Calculated properties

LAK with a full core hole on r²SCAN geometries gives an O atom (neighbours Zn at 2.01 Å (which has 3 O), In at 2.05 Å (6 O), Zn at 2.09 Å (4 O), In at 2.18 Å (6 O); 2.76 Å from the defect) at an O vacancy (charge 0; the missing O was bonded to 1 In and 2 Zn; nearest metals Zn at 1.6 Å, Zn at 1.6 Å, In at 1.8 Å, In at 3.1 Å and In at 3.6 Å) in amorphous In-Zn oxide (In:Zn = 5:1) (remark: such values missed their lab check; a learned potential made the glass) an O K-edge XAS onset shift vs. the same atom in the defect-free structure of -0.15 eV and a defect-induced shift of the same atom's O K-edge absorption centroid of 0.01 eV.